Calculated properties

When H2 adsorbed on a full inhibitor layer of CF3COOH (bound by CF3COOH + NH2* → C2O2F3* + NH3; 3.4 per nm²) on amorphous Si3N4 with surface densities of 4.3 NH2 and 4.3 NH per nm² (1.16 nm² supercell, gas pressure 10 Pa) is calculated with transition-state theory on optB88-vdW//r2SCAN+rVV10 (remark: r2SCAN+rVV10 missed its lab check on layers' densities and losses; one patch of a glass that a learned potential made; the slab has a lower form), the base-10 logarithm of the equilibrium fractional coverage of the intact adsorbate at 250 °C, without reactions is -6.8.
We ran transition-state theory on optB88-vdW//r2SCAN+rVV10 on tetrakis(ethylmethylamido)hafnium adsorbed on a full inhibitor layer of acetylacetone (enol) (bound by Hacac → C5H7O2* + ½ H2; 2.7 per nm²) on clean W(110) surface (1.48 nm² supercell, gas pressure 10 Pa) (remark: not checked against measurements; with estimated vibrations) and found that its base-10 logarithm of the equilibrium fractional coverage of the intact adsorbate at 250 °C, without reactions is -7.0.
We ran transition-state theory on rev-vdW-DF2//r2SCAN+rVV10 on (1,3-cyclohexadiene)(p-cymene)ruthenium adsorbed on a full inhibitor layer of bis(dimethylamino)dimethylsilane (bound by SiMe2(NMe2)2 + H* → SiC4H12N* + C2H7N; 2.1 per nm²), less one molecule per cell, on amorphous SiO2 with 4.1 OH/nm² (1.45 nm² supercell, gas pressure 10 Pa) (remark: not checked against measurements; one patch of a glass that a learned potential made; the reference layer relaxed to a lower form; the slab has a lower form; with estimated vibrations) and found that its base-10 logarithm of the equilibrium fractional coverage of the intact adsorbate at 250 °C, without reactions is -7.7.
When tricarbonyl(trimethylenemethane)ruthenium adsorbed on clean Ru(0001) surface (1.01 nm² supercell, gas pressure 10 Pa) is calculated with transition-state theory on r2SCAN+rVV10 (remark: the adsorbed molecule has a nearly broken bond), the base-10 logarithm of the equilibrium fractional coverage of the intact adsorbate at 250 °C, without reactions is 0.0.
We ran transition-state theory on optB88-vdW//r2SCAN+rVV10 on butanal adsorbed on bare TiN(100) (1.16 nm² cell, gas at 10 Pa) (remark: not checked against measurements) and found that its base-10 logarithm of the equilibrium fractional coverage of the intact adsorbate at 250 °C, without reactions is -1.4.
We ran transition-state theory on HSE06-D3(BJ)//r2SCAN+rVV10 on MoO2Cl2 adsorbed on a full inhibitor layer of 2,2,6,6-tetramethyl-3,5-heptanedione (enol) (bound by Hthd + OH* → C11H19O2* + H2O; 1.8 per nm²), less one molecule per cell, on amorphous Al2O3 with 7.2 OH/nm² (1.11 nm² supercell, gas pressure 10 Pa) (remark: not checked against measurements; one patch of a glass that a learned potential made; the slab has a lower form; with estimated vibrations) and found that its base-10 logarithm of the equilibrium fractional coverage of the intact adsorbate at 400 °C, without reactions is -0.4.
We ran transition-state theory on r2SCAN+rVV10 on tetrakis(ethylmethylamido)hafnium adsorbed on a full inhibitor layer of bis(dimethylamino)dimethylsilane (bound by SiMe2(NMe2)2 + H* → SiC4H12N* + C2H7N; 1.7 per nm²) on amorphous HfO2 with 6.7 OH/nm² (1.19 nm² supercell, gas pressure 10 Pa) (remark: not checked against measurements; one patch of a glass that a learned potential made; with estimated vibrations) and found that its base-10 logarithm of the equilibrium fractional coverage of the intact adsorbate at 250 °C, without reactions is -7.6.
When (cyclopentadienyl)tris(dimethylamido)hafnium adsorbed on a full inhibitor layer of 1,2,4-triazole (bound by triazole → C2H2N3* + ½ H2; 5.4 per nm²) on clean Cu(111) surface (1.48 nm² supercell, gas pressure 10 Pa) is calculated with transition-state theory on optB88-vdW//r2SCAN+rVV10 (remark: not checked against measurements; with estimated vibrations), the base-10 logarithm of the equilibrium fractional coverage of the intact adsorbate at 250 °C, without reactions is -0.2.